Simulation summary

At the PBEsol level, a neutral Cr-on-Co antisite in CrCoAl5 (P4/mmm) (28-atom cell) shows a mean density of states in a window of roughly ±0.4 eV centred on EF of 0.522 states/eV per atom, a degree of spin polarisation around EF of 4.78 %, a total spin moment ms of the cell of 10.78 Bohr magnetons and a maximum site-projected spin moment of 2.629 Bohr magnetons.
According to HSE06, the neutral Ge vacancy (V_Ge) in ordered Sn0.5Ge0.25Si0.25 (P6_3mc, No. 186) (supercell size: 32 atoms) has a mean density of states in a window of roughly ±0.4 eV centred on EF of 0.230 states/eV per atom.
According to PBEsol, the neutral Zr vacancy (V_Zr) (site 1 of 2) in ordered Hf0.25Zr0.75N (P-6m2, No. 187) (supercell size: 32 atoms) has a mean density of states in a window of roughly ±0.4 eV centred on EF of 0.267 states/eV per atom.
According to HSE06, a Bi-for-Sb substitution (Bi_Sb) in Mg2RhCoSb2 (C2/c, No. 15) (1-in-8 replacement) has a mean density of states in a window of roughly ±0.4 eV centred on EF of 0.245 states/eV per atom, a degree of spin polarisation around EF of 33.52 %, a total spin moment ms of the cell of 7.603 Bohr magnetons and a maximum site-projected spin moment of 1.806 Bohr magnetons.
At the LDA level, a neutral Cu-on-Ge antisite defect (Cu_Ge) in Cu2GeSTe2 (Cm, No. 8) (supercell size: 30 atoms) shows a mean density of states in a window of roughly ±0.4 eV centred on EF of 0.450 states/eV per atom.
According to HSE06, a N-for-O substitution (N_O) (2-fold site) in WInO4 (P2_1/c, No. 14) (1-in-16 replacement) has a mean density of states in a window of roughly ±0.4 eV centred on EF of 0.249 states/eV per atom.
At the r²SCAN level, an Ag-for-Au substitution (Ag_Au) (site 3 of 4) in Pd3Au8 (C2/m, No. 12) (1-in-24 replacement) shows a mean density of states in a window of roughly ±0.4 eV centred on EF of 0.292 states/eV per atom.
At the PBEsol level, FeRh4AuGa2 (P4/mmm, No. 123) shows a mean density of states in a window of roughly ±0.4 eV centred on EF of 0.787 states/eV per atom, a degree of spin polarisation around EF of 4.09 % and a maximum site-projected spin moment of 3.121 Bohr magnetons.
At the r²SCAN level, Al substituting for B in Sc2Rh5B2Si (P4/mbm) (1 in 8) shows a mean density of states in a window of roughly ±0.4 eV centred on EF of 0.263 states/eV per atom.
According to HISS, Fe26Ir (Fm-3m, No. 225) has a mean density of states in a window of roughly ±0.4 eV centred on EF of 0.425 states/eV per atom, a degree of spin polarisation around EF of -62.76 % and a maximum site-projected spin moment of 3.051 Bohr magnetons.
At the r²SCAN+D3(BJ) level, a neutral Zr-on-Re antisite in ZrReSe4 (P-1) (36-atom cell) shows a mean density of states in a window of roughly ±0.4 eV centred on EF of 0.365 states/eV per atom.
According to HSE06, a Sn-for-vanadium substitution (Sn_V) in A15 V3Ir (Pm-3n, No. 223) (1-in-24 replacement) has a mean density of states in a window of roughly ±0.4 eV centred on EF of 0.424 states/eV per atom.
According to rVV10, a neutral Sn-on-Nb antisite defect (Sn_Nb) (site 2 of 2) in SnZrNb2S8 (P2/m, No. 10) (supercell size: 24 atoms) has a mean density of states in a window of roughly ±0.4 eV centred on EF of 0.407 states/eV per atom.
According to r²SCAN-L, TaTi7Ru6Cu2 (C2/m) (far pair) has a mean density of states in a window of roughly ±0.4 eV centred on EF of 0.573 states/eV per atom.
According to N12, a Sn-for-vanadium substitution (Sn_V) in V3Cr4 (R-3, No. 148) (1-in-12 replacement) has a mean density of states in a window of roughly ±0.4 eV centred on EF of 0.977 states/eV per atom.
According to HSE06+D3(BJ), the neutral S vacancy (V_S) (site 6 of 10) in NbW4S10 (Cm, No. 8) (supercell size: 30 atoms) has a mean density of states in a window of roughly ±0.4 eV centred on EF of 0.170 states/eV per atom.
At the r²SCAN level, Au3Zn5Cu3 (Cm, No. 8) shows a mean density of states in a window of roughly ±0.4 eV centred on EF of 0.251 states/eV per atom and a ΔH_mix relative to Au3Cu8 (C2/m) and Au3Zn8 (C2/m) of -53.91 meV/atom.
According to rev-vdW-DF2, the neutral Al vacancy (V_Al) in Y3Al2 (P4/mbm, No. 127) (supercell size: 30 atoms) has a mean density of states in a window of roughly ±0.4 eV centred on EF of 1.254 states/eV per atom.
At the LAK level, a Hf-for-Nb substitution (Hf_Nb) (site 3 of 6) in ordered NbAs0.5P0.5 (Cm, No. 8) (16.7% Hf doping) shows a mean density of states in a window of roughly ±0.4 eV centred on EF of 0.435 states/eV per atom.
According to PBEsol, the neutral Cu vacancy (V_Cu) in MgCu2Zn4 (I4/mmm, No. 139) (supercell size: 28 atoms) has a mean density of states in a window of roughly ±0.4 eV centred on EF of 0.307 states/eV per atom.
According to r²SCAN-L, Mg2ScWO6 (R3) has a mean density of states in a window of roughly ±0.4 eV centred on EF of 0.566 states/eV per atom.
According to r²SCAN, MoWVSnS8 (Cm, No. 8) has a mean density of states in a window of roughly ±0.4 eV centred on EF of 0.209 states/eV per atom, a degree of spin polarisation around EF of 34.48 % and a maximum site-projected spin moment of 1.236 Bohr magnetons.
At the OFR2 level, TaN (P6_3/mmc, No. 194) shows a mean density of states in a window of roughly ±0.4 eV centred on EF of 0.173 states/eV per atom.
According to HISS, a neutral native Pd interstitial (Pd_i) in TiPd5Si (P4/mmm, No. 123) (supercell size: 28 atoms) has a mean density of states in a window of roughly ±0.4 eV centred on EF of 0.197 states/eV per atom.